Calculated properties

AlB2-type tantalum diboride(11-22) surface / DFT (r2SCAN) / work function Φ 4.29 eV [observed: TaB2 (P6/mmm): work function 4.06 eV (extrapolated to 0 K from linear high-temperature dependence)]
NaCl-type cadmium telluride(100) surface / r²SCAN+rVV10 / work function Φ 5.05 eV [observed: CdTe (F-43m): work function 5.7 eV (p-type)]
CoTe3(100) surface (#58), spin polarization neglected / r²SCAN+rVV10 / work function Φ 4.67 eV
HfTiNb2(210) surface (#216) / DFT (r2SCAN) / work function Φ 3.75 eV
NbP2 (C2/m), (10-1) surface / DFT-PBEsol / work function Φ 5.08 eV
Sc2GaAl(211) surface (#225) / r²SCAN+rVV10 / work function Φ 3.53 eV
AgZnIn4(100) surface (#125) / DFT (r2SCAN) / work function Φ 4.15 eV
CaPb5(201) surface (#65) / DFT (r2SCAN) / work function Φ 3.67 eV
RaTl (Cmcm), (150) surface / DFT (r2SCAN) / work function Φ 2.46 eV
Ti6PbTe (Pm-3), (100) surface / r²SCAN+rVV10 / work function Φ 3.77 eV
CuAl2-type Ta2Ni(310) surface (#140), spin polarization neglected / DFT (r2SCAN) / work function Φ 4.16 eV
FeRu3Si4(10-14) surface (#166), spin polarization neglected / DFT (r2SCAN) / work function Φ 4.66 eV
ScTi2Os3 (P4/mmm), (103) surface / DFT-PBEsol / work function Φ 4.59 eV
Zr2Ru6B (Fm-3m), (311) surface / DFT-PBEsol / work function Φ 4.26 eV
Ga2Ge2As(105) surface (#141) / DFT (r2SCAN) / work function Φ 4.34 eV
La3RuN5(111) surface (#140) / r²SCAN+rVV10 / work function Φ 2.81 eV